Calculated properties

Compound, Method, Remark, Result
film of SrF2(110) on AgGaS2(101), r2SCAN+rVV10, -, work of separation 0.484 J/m²; shortest distance across 1.89 Å; interface dipole -1.33 eV
"ZnxMg1−xSe (x = 0.75)/InxAl1−xP (x = 0.3125) heterojunction, coherently strained to (110)-oriented Ge", HSE06 + spin-orbit coupling, this method failed a lab check: barrier for electrons, electron barrier from the first layer into the second -0.000648 eV
"Im-3m Ta(100) on Fm-3m CdF2(111), fit 3", r2SCAN+rVV10, this method failed a lab check: work of separation, work of separation 2.15 J/m²
film of BiO2(100) on BaSb2O6(10-12), r2SCAN+rVV10, -, work of separation 1.04 J/m²; shortest distance across 2.05 Å; interface dipole -1.78 eV